Calculated properties

Q: What does GGA-PBE give for the AlCuTe2(11-20) surface (R-3m, No. 166) (8.0-Å-thick slab)?
A: The surface energy is 0.0 J/m2.

Task: estimate the r²SCAN result for the (100) surface of Ga2Al3Sb5 (Imm2) (6.5 Å film).
Answer: surface energy 0.7 J/m2

Task: estimate the GGA-PBE result for the (11-20) surface of NiAs-type CrSb (P63/mmc) (6.0 Å film).
Answer: surface energy 1.1 J/m2

Task: estimate the SevenNet-l3i5 (machine-learned potential) result for the Al3As2Sb(100) surface (Imm2, No. 44) (8.3-Å-thick slab).
Answer: surface energy 0.6 J/m2

Q: What does SCAN give for the (11-20) surface of BeGeAs2 (R3m) (5.7 Å film) (remark: doubtful: it includes the strain energy of another functional's geometry)?
A: The surface energy is 0.9 J/m2.

Q: What does GGA-PBEsol give for the NbTa2HfC4(010) surface (C2/m, No. 12) (7.9-Å-thick slab)?
A: The surface energy is 3.6 J/m2.

Task: estimate the PET-OMAD-S (machine-learned potential) result for the Sn4Pt(001) surface (Ccce, No. 68) (6.4-Å-thick slab).
Answer: surface energy 0.8 J/m2

Task: estimate the SevenNet-0+D3(BJ) (machine-learned potential) result for the GaSc2N3(010) surface (Immm, No. 71) (6.7-Å-thick slab).
Answer: surface energy 1.5 J/m2